DFT results

With r2SCAN+rVV10, we obtain for the band of the Si-O stretch of OH bonded to Si (mixed with the motion of the slab's own bonds; one mode per cell) at the reacting site before the step O-HfCl3* + MeOH → O-HfCl2(OMe)* + HCl (earlier: HfCl4 binds at O-H and loses Cl as HCl) on alpha-cristobalite SiO2 (101) surface carrying 4.9 × 10¹⁴ single silanols/cm² (simulation cell of 1.6 nm²) (remark: such values missed their lab check in r2SCAN+rVV10) a harm. freq. of 967 cm-1 and a harmonic wavenumber ν̃ of the deuterated analogue (D instead of H) of 944 cm-1.